Simulation summary

[PET-OMat-S (machine-learned potential)] L21 TiCu2Al, uniaxial strain ε = -1.5% along [110]: minimum optical phonon frequency ω_min at the Γ point (imaginary modes negative) = 139.3 cm^-1
[OFR2] Pd5Pb (No. 155): average DOS within approximately ±0.2 eV of the Fermi level = 0.704 states/eV per atom
[GGA-PBEsol] CuSiSbS (No. 160) (remark: doubtful): c-axis phonon thermal conductivity κph at T = 300 K = 12.81 W/(m K)
[BEEF-vdW] Ga5P3Sb2 (No. 119): ΔEf = -0.26 eV per atom
[GGA-PBEsol] LiHfIrSn (No. 216) (remark: without LO-TO splitting): highest-frequency Γ mode without LO–TO splitting = 394 cm^-1
[HSE06+D3] C2INO (P-1), at 2 GPa: lattice parameter a = 3.984 Å, unit-cell parameter b = 6.939 Å, cell parameter along the c axis = 7.435 Å, density = 3.227 g/cm³, ⟨dNN⟩ = 1.358 Å, shortest C–X distance (X in the first shell) = 1.153 Å
[PBEsol+SOC] V2MnRu3 (No. 123) (remark: not the ground state): average DOS within approximately ±0.4 eV of the Fermi level = 0.960 states/eV per atom, largest on-site spin moment = 3.359 Bohr magnetons, magnitude of the largest atomic orbital magnetic moment = 0.018 Bohr magnetons
[GGA-PBEsol] LaPdZn2Si (I4mm): cell volume per atom = 18.5 Å3/atom
[HSE] Ga5AlP2Sb4 (P3m1): C44 = 34.17 GPa, νH = 0.243, empirically predicted hardness HV = 5.729 GPa, longitudinal sound speed in the polycrystalline material = 4.771 km s⁻¹, transverse sound velocity vt of the polycrystalline aggregate = 2.780 km s⁻¹, Debye temperature from elastic constants = 309.7 K
[GW (G0W0 from HSE06)] TlInSeBr6 (No. 82): theoretical bandgap energy = 3.10 eV
[r²SCAN] NaLiCdSnS3Se (P1): highest phonon frequency at q = 0 for the cell used in the calculation = 339.4 cm^-1, alloy formation enthalpy from the Cm parent compounds Li2CdSnS3Se and Na2CdSnS3Se = 9.796 meV per atom
[r2SCAN+D3(BJ)] HfZrSe2Te2 (No. 8), -3% (100) biaxial strain: largest Zr–ligand distance in the first coordination shell = 2.885 Å, strain perpendicular to the (100) plane = 1.475 %
[revTPSS] KCuS (P-6m2): me* = 0.15 m_0
[HSE] Fe4Ir (No. 87): cell volume per atom = 13.0 Å3/atom
[PET-MAD-S 1.6 (machine-learned potential)] SnSi7 (No. 38), uniaxial strain ε = +0.75% along [001]: direction-averaged lattice contribution to the thermal conductivity at 300 K = 45.37 W/(m K), average κL at 300 K (isotopically pure) = 50.13 W/(m K)
[r²SCAN] Hf4Zr (No. 87): phonon-induced electrical resistivity parallel to the basal plane at 300 K = 43.92 micro-ohm cm, c-axis resistivity due to electron-phonon scattering at 300 K = 56.09 micro-ohm cm, λep = 0.978, mean free path of electrons at 300 K = 2.080 nm
[GGA-PBEsol] CaMg5Se6 (No. 12), +0.5% (100) biaxial strain: cell volume per atom = 21.2 Å3/atom
[r2SCAN+D4+SOC] CuGa2AsS2 (No. 119): cell volume per atom = 19.7 Å3/atom
[mBEEF] NiCo2Pt (No. 123): net magnetization = 1.29 μB per atom
[HSE03] Hf3BN2 (Immm): average DOS within approximately ±0.2 eV of the Fermi level = 0.191 states/eV per atom
[r2SCAN+SOC] Hf3ZrGe4Sb4 (No. 107), P = 3 GPa: cell volume per atom = 20.3 Å3/atom
[GGA-PBEsol] Li2CdSiSe2Te2 (No. 5): hole eff. mass (directional harmonic avg.) = 1.182 m_0, G_VRH = 12.76 GPa, Young's modulus E in the Hill approximation = 33.95 GPa, νH = 0.331, longitudinal sound speed in the polycrystalline material = 3.351 km s⁻¹
[rVV10] InGaTe2 (P3m1), -2.4% biaxial strain in the (0001) plane: minimum optical phonon frequency ω_min at the Γ point (imaginary modes negative) = 17.24 cm^-1
[HISS] Sn2Ge3 (No. 166): theoretical bandgap energy = 0.00 eV
[GGA-PBEsol] MgCdZn3S5 (R3m): minimum optical phonon frequency ω_min at the Γ point (imaginary modes negative) = 35.48 cm^-1, relative permittivity εr (electronic contribution, averaged over directions) = 5.718, polarization-averaged long-wavelength refractive index = 2.391, signed birefringence (nε − nω) = -0.002
[r²SCAN] MoNiGa (I4mm): cell volume per atom = 13.2 Å3/atom
[r²SCAN] GeSb2S4 (No. 166): me* = 0.24 m_0
[GGA-PBEsol] TiSe (P63/mmc), -1% uniaxial strain along [0001]: minimum optical phonon frequency ω_min at the Γ point (imaginary modes negative) = 177.1 cm^-1
[PET-MAD-S 1.6 (machine-learned potential)] Pb2Cd2S3Te (No. 8), uniaxial strain ε = +0.8% along [010]: cell volume per atom = 26.1 Å3/atom
[DFT-LDA] RuNiCu (No. 156): average DOS within approximately ±0.2 eV of the Fermi level = 1.113 states/eV per atom, ⟨vF⟩ = 3.187 10⁵ m/s
[r²SCAN] Hf3Si2 (P4/mbm), +1% biaxial strain in the (001) plane (remark: without LO-TO splitting): highest-frequency Γ mode without LO–TO splitting = 402 cm^-1
[PET-OMat-S (machine-learned potential)] Mn3AsTe4 (No. 121) (remark: not the ground state): cell volume per atom = 32.1 Å3/atom